Calculated properties

1. La4SbP2Se in P2/m: r²SCAN+rVV10 elastic stiffness constant C11 124 GPa, elastic stiffness constant C12 38.1 GPa, elastic stiffness constant C13 52.2 GPa, elastic stiffness constant C22 125 GPa, elastic stiffness constant C23 52.8 GPa, elastic stiffness constant C33 111 GPa
2. V2MgO2F6 in C2: r²SCAN+U opposite-spin valence band edge below the VBM 1.94 eV, E_CBM(opposite spin) − E_CBM 0.88 eV